Simulation summary

Q: What does PET-OMat-S (machine-learned potential) give for Mn$_{2}$PdGe [P4/mmm] (remark: without LO-TO splitting)?
A: The maximum zone-center phonon frequency (no LO-TO splitting) is 242 cm-1.

Task: estimate the vdW-DF2 result for Mg2HgSn [Fm-3m] (remark: without LO-TO splitting).
Answer: maximum zone-center phonon frequency (no LO-TO splitting) 119 cm-1

Q: What does PBEsol give for Ga$_{4}$As$_{2}$BiP [I$\bar{4}$] ((110) biaxial strain, ε = +1.6%) (remark: without LO-TO splitting)?
A: The maximum zone-center phonon frequency (no LO-TO splitting) is 319 cm-1.

Task: estimate the PBE0 result for CsI$_{2}$ [C2/m] (remark: without LO-TO splitting).
Answer: maximum zone-center phonon frequency (no LO-TO splitting) 173 cm-1